Simulation summary

- rhombohedral Cs₂AgI [R3m]: DFT-HSE06 computed Eg (direct) 2.293 eV